DFT results

Task: estimate the HSE06 on r²SCAN geometries result for a Ga atom (neighbours O at 1.82, 1.83, 1.87 and 1.89 Å; nearest metal In at 3.01 Å; 2.6 Å from the defect) at interstitial H (charge +1; as a hydroxyl; nearest metals Zn at 2.4 Å, Zn at 2.5 Å, Zn at 2.6 Å, Ga at 2.6 Å and In at 2.6 Å) in a-InGaZnO4 obtained at a quenching rate of 270 K ps⁻¹ (remark: such values missed their lab check; a learned potential made the glass).
Answer: ⁷¹Ga quadrupole coupling constant (C_Q) -19.2 MHz and asymmetry parameter η of the electric field gradient tensor 0.77